With DFT-LDA, we obtain for an Al_Se center (site 1 of 2) in epsilon-indium monoselenide (1/16 substitution) (remark: doubtful: the moment doesn't fit the electron count, so bands are partly filled on this k-mesh) a cell spin magnetic moment of 0.557 μB and a highest spin moment of any atom of 0.182 μB. With r2SCAN meta-GGA, we obtain for a Cl_F center in CrNiF₆ (R3̄) (1/24 substitution) a cell spin magnetic moment of 0.000 μB and a highest spin moment of any atom of 1.848 μB. Calculations on a neutral V_N center (site 3 of 8) in Sc₄InGa₃N₈ (P3m1) (48-atom host supercell) with DFT (PBEsol) (remark: doubtful: the moment doesn't fit the electron count, so bands are partly filled on this k-mesh) yield a cell spin magnetic moment of 0.750 μB and a highest spin moment of any atom of 0.064 μB. With LDA (VWN), we obtain for a Nb_Ga center in rock-salt gallium nitride (1/27 substitution) (remark: doubtful: the moment doesn't fit the electron count, so bands are partly filled on this k-mesh) a cell spin magnetic moment of 0.667 μB and a highest spin moment of any atom of 0.389 μB. With vdW-DF-C09, we obtain for a neutral V_Cl center in InSbCl₆ (P312) (24-atom host supercell) a cell spin magnetic moment of 1 μB and a highest spin moment of any atom of 0.425 μB. Calculations on an As_Se center in Li₃TaSSe₃ (R3m) (1/12 substitution) with DFT (PBEsol) yield a cell spin magnetic moment of 1 μB and a highest spin moment of any atom of 0.333 μB. With HLE17, we obtain for a Br_Te center (6-fold site) in Te₄O₉ (R3̄) (1/8 substitution) a cell spin magnetic moment of 1 μB and a highest spin moment of any atom of 0.192 μB. Calculations on a neutral V_Zn center in ScZnCrO₄ (Imma) (28-atom host supercell) with DFT (PBEsol) yield a cell spin magnetic moment of 0.003 μB and a highest spin moment of any atom of 2.022 μB. With r2SCAN meta-GGA, we obtain for an In_Si center in CsKSiH₆ (F4̄3m) (1/8 substitution) a cell spin magnetic moment of 1 μB and a highest spin moment of any atom of 0.118 μB. Calculations on a neutral N vacancy in AcZn2VN4 (I-42m) (32-atom cell) with r2SCAN+rVV10 yield a cell spin magnetic moment of 0.953 μB and a highest spin moment of any atom of 0.194 μB. Calculations on a Br_S center (5-fold site) in Mn₂SnS₄ (Cmmm) (1/16 substitution) with HSE06 hybrid DFT (remark: doubtful) yield a cell spin magnetic moment of 0.250 μB and a highest spin moment of any atom of 4.475 μB. With TM, we obtain for a neutral Cᵢ center in Ba₃Rh₂BiO₉ (P3̄m1) (30-atom host supercell) a cell spin magnetic moment of 2 μB and a highest spin moment of any atom of 0.643 μB.